DD-PBE0 on HSE06 geometries run on 4H-carborundum, interstitial Mo atom, 4H polytype, charge +2, spin 1, about Cs symmetry, nucleus: Si with 4 C at 1.77 to 2.07 Å and 1 Mo at 2.20 Å, 2.2 Å from the atom with the most spin (remark: the ground state is unsure; the isotropic part lacks core polarization) finished: ²⁹Si isotropic hyperfine coupling constant = 11.2 MHz, anisotropic part b of the silicon-29 hyperfine interaction (where A∥ = a + 2b) = -0.76 MHz
rev-vdW-DF2 run on fragmentation of surface-bound CoH(PF₃)₄ into surface-bound CoH(PF₃)₃ and PF₃ on silicon-terminated CoSi₂(111) with 16.1 predeposited silicon atoms per square nanometer, 1.49 nm² of surface per periodic cell (remark: the barrier may be too high, as the path starts above the reactants' lowest state; the saddle is mainly another motion than the bond's breaking) finished: length of the breaking Co-P bond in the transition state = 2.31 Å, magnitude of the TS imaginary frequency with the slab atoms held fixed = 20 1/cm, net Bader charge of the adsorbate at the transition state = -0.67 e, ZPE(TS) − ZPE(reactant state) = -0.05 eV
r²SCAN+rVV10//rev-vdW-DF2 run on CH2 adsorbed on Ir(111) precovered with 1.9 (EtCp) per nm², 1.61 nm² cell (remark: the same calculation in rev-vdW-DF2 missed its lab check on clean surfaces; an adsorbed state may be short-lived) finished: ΔE_form (ref. CH₄(g) and H₂(g)) = 0.77 eV
LDA run on perovskite SrZrO3 with 1 La for Sr and 1 Na for Sr in 8 formula units, lowest arrangement found, stress-free, space group Pm, pseudocubic axes a ≤ b ≤ c (remark: not checked against measurements; the cell is polar, so this may be a frozen ferroelectric's response; includes local shifts around the defects) finished: ionic polarization calculated from formal charges = 6.8 μC/cm²
HSE06 on r²SCAN geometries run on a-In-Ga-O (cation ratio In:Ga = 1:2), H atom (neighbours Ga at 1.55 Å (which has 3 O); nearest O at 2.63 and 2.76 Å) at interstitial H (charge -1; as H on metal; nearest metals Ga at 1.5 Å, In at 2.7 Å, Ga at 2.8 Å, Ga at 3.5 Å and Ga at 3.6 Å) (remark: such values missed their lab check, which had only other elements; a learned potential made the glass; usually not the lowest form at this charge; includes a lasting rearrangement of the glass) finished: C_Q(²H) = 0.080 MHz, EFG asymmetry parameter η = 0.11
r²SCAN+rVV10 run on OH-terminated α-cristobalite SiO₂(101) with 4.9 single Si-OH groups per nm², band of the Hf-N stretch of N bonded to two C and Hf (mixed with the rock of CH3 bonded to N; symmetric N-C stretch of CH3 bonded to N; 2 modes per cell) at the reacting site after the step Zr-O-H* + Hf(NMe2)4 → Zr-O-Hf(NMe2)3* + HNMe2 (earlier: ZrCl4 binds at O-H and loses Cl as HCl, then H2O replaces the grafted group's Cl with OH, releasing HCl (three times)), cell covering 1.6 square nanometres (remark: not checked against measurements; the product may have lower forms) finished: I_IR per cell (E ⊥ surface) = 12 km/mol
HSE06 on r²SCAN geometries run on hydroxylated monoclinic HfO2(001), with 7.6 bridging OH per nm², then modified (added HF: 5.7 per nm²), recoil ejection of HfF from the surface, outward-normal kick to the whole HfF group, 5 Hf-O and 1 Hf-F bonds to the surface, Hf 1.93 Å below the highest atom, 1.06 nm² cell, 0 K (remark: not checked against measurements) finished: ΔE for removal of neutral HfF to infinity (all atoms frozen) = 20.82 eV
HSE06-D3(BJ)//r²SCAN+rVV10 run on MgF₂(110) slab, reaction Mg(C2H5)* + F* + C2H6(g) → Mg(C2H5)2* + HF(g) at a top Mg atom (originally bonded to 5 F), simulation cell with a 1.58 nm² cross-section parallel to the surface (remark: not checked against measurements) finished: ligand-uptake reaction energy = 3.69 eV
r²SCAN+rVV10 run on polar orthorhombic (Pca21) Hf0.25Zr0.75O2 with Ti on 6.25% of the cation sites, stress-free, one quasi-random Zr23Hf7Ti2O64 cell, single domain, axis 1 the long one and 3 along the polarization as counted from fluorite (remark: not checked against measurements) finished: C11 = 334 GPa, C22 = 381 GPa, C33 = 372 GPa, C23 = 116 GPa, C13 = 87 GPa, C12 = 122 GPa
r²SCAN+rVV10 with HSE06 band edges run on Ge4Se3S in P-1, Rh on Ge's site, an ordered alloy, on the 2i site with 1 S + 2 Se neighbours at a mean 2.53 Å, in the growth that favours it most, with chemical potentials relative to the elements of -1.61 eV for Rh and 0 eV for Ge (remark: not checked against measurements) finished: formation energy in the +1 charge state with the Fermi level at the valence band maximum = 1.68 eV, formation energy in the -2 charge state with the Fermi level at the valence band maximum = 3.77 eV, formation energy in the -3 charge state with the Fermi level at the valence band maximum = 4.93 eV
RPBE//rev-vdW-DF2 run on reaction Ni(EtCp)2(g) + SiCl4(g) + H2(g) → NiSi(s) + 2 cyclo[C(CHCH3)CHCHCHCH](g) + 4 HCl(g) (remark: this method missed its lab check, putting depositions too far uphill) finished: electronic energy of reaction = 2.87 eV, reaction Gibbs energy at 200 °C with all gaseous species at partial pressures of 1 bar = 0.39 eV, reaction Gibbs energy at 300 °C with all gaseous species at partial pressures of 1 bar = -0.06 eV, reaction Gibbs energy at 400 °C with all gaseous species at partial pressures of 1 bar = -0.52 eV
GGA-PBEsol run on amorphous InGaZnO₄ surface carrying 6.9 × 10¹⁴ OH/cm², band of the Zn-O stretch of O bonded to two Ga and two Zn (mixed with the Zn-C stretch of CH2 bonded to C and Zn; one mode per cell) at the reacting site before the step O-H* + O-ZnEt* → (O)2Zn* + C2H6 (earlier: ZnEt2 binds at O-H and loses Et as C2H6), cell covering 1.2 square nanometres (remark: one small patch, and a learned potential made the glass) finished: mean length of the bonds involved in the stretch = 1.922 Å